Calculated properties

Ni_4 on single-layer MoS₂, not reacted with the substrate
functional: r2SCAN+rVV10
remark: this method missed its lab check
energy of the heaped or upright form less the flat-lying form: 0.54 eV

Ni_4 on single-layer MoSe₂, not reacted with the substrate
functional: HSE06+D3(BJ)//r2SCAN+rVV10
remark: the same calculation in r2SCAN+rVV10 missed its lab check; rests on an intact structure that is metastable against reacting with the surface; the program warned about an electronic state
energy of the heaped or upright form less the flat-lying form: -0.87 eV

3-atom Co cluster on TiN(111) capped by 1 ML NH occupying the N sites of the following layer, not reacted with the substrate
functional: r2SCAN+rVV10
remark: this method missed its lab check; an idealized termination
energy of the heaped or upright form less the flat-lying form: 1.49 eV

a 5-atom Sb cluster on monolayer h-BN, unreacted with the surface
functional: r2SCAN+rVV10
remark: this method missed its lab check
energy of the heaped or upright form less the flat-lying form: -2.13 eV

cluster of 4 nickel atoms on an octahedrally coordinated (1T) HfS₂ monolayer, not reacted with the substrate
functional: r2SCAN+rVV10
remark: this method missed its lab check
energy of the heaped or upright form less the flat-lying form: 2.18 eV

Ru_5 on clean GaN(10-10), not reacted with the substrate
functional: GGA-PBEsol
remark: the same calculation in r2SCAN+rVV10 missed its lab check; a larger cell may hold a lower, longer shape
energy of the heaped or upright form less the flat-lying form: 0.72 eV

a 3-atom Ta cluster on bare Si(100), with buckled dimers (p(2×2)), unreacted with the surface
functional: GGA-PBEsol
remark: the same calculation in r2SCAN+rVV10 missed its lab check; an atom lies within the surface; rests on an intact structure that is metastable against reacting with the surface; the flat form isn't level
energy of the heaped or upright form less the flat-lying form: 1.09 eV

cluster of 4 Ru atoms on graphene, not reacted with the substrate
functional: GGA-PBEsol
remark: the same calculation in r2SCAN+rVV10 missed its lab check
energy of the heaped or upright form less the flat-lying form: -0.17 eV

a 4-atom Co cluster on Ag(111), unreacted with the surface
functional: r2SCAN+rVV10
remark: this method missed its lab check
energy of the heaped or upright form less the flat-lying form: 0.37 eV

Pt_2 on clean MgO(100), not reacted with the substrate
functional: rev-vdW-DF2
remark: the same calculation in r2SCAN+rVV10 missed its lab check
energy of the heaped or upright form less the flat-lying form: -0.19 eV

cluster of 6 Bi atoms on the bare (0001) surface of α-Al₂O₃, not reacted with the substrate
functional: r2SCAN+rVV10
remark: this method missed its lab check; the flat form isn't level
energy of the heaped or upright form less the flat-lying form: -0.58 eV

Mo_5 on single-layer WSe₂, not reacted with the substrate
functional: rev-vdW-DF2
remark: the same calculation in r2SCAN+rVV10 missed its lab check
energy of the heaped or upright form less the flat-lying form: -1.49 eV